Computed values

Crystal; Space group; System; Method; Remark; Result
adsorption layer of NH2 on the (210) facet of HfSi (silicon termination, cell edges b < c < a); -; supercell area of 1.07 nm²; rev-vdW-DF2; -; "work function of the adsorbate-covered surface at 0.9 per nm² 4.15 eV; layer-averaged Bader charge of the adsorbates at a surface density of 0.9 nm⁻² -0.62 e; work function of the adsorbate-covered surface at 3.7 per nm² 3.46 eV; layer-averaged Bader charge of the adsorbates at a surface density of 3.7 nm⁻² -0.63 e; work function of the adsorbate-covered surface at 5.6 per nm² 3.46 eV; layer-averaged Bader charge of the adsorbates at a surface density of 5.6 nm⁻² -0.61 e"
initially bare Mo(110), after adsorbing 14.3 N per nm²; -; 0.84 nm² cell; rev-vdW-DF2//r2SCAN+rVV10; "a rebuilt layer, which a real surface needn't reach; r2SCAN+rVV10 missed its lab check on level shifts"; "φ 5.00 eV; Φ(modified) − Φ(unmodified) 0.23 eV"
TiN(111), with a full layer of O in the places of the next N, after adsorbing 19.4 F per nm²; -; 0.93 nm² cell; RPBE//r2SCAN+rVV10; a rebuilt layer, which a real surface needn't reach; "φ 6.99 eV; Φ(modified) − Φ(unmodified) 1.62 eV"
cubic Cu (copper); Fm-3m; suspended (110)-oriented film, 1.77 nm in thickness,, 14 monolayers; PBEsol on rescaled r2SCAN geometries; this method missed its lab check on elements' work functions; electron work function 4.54 eV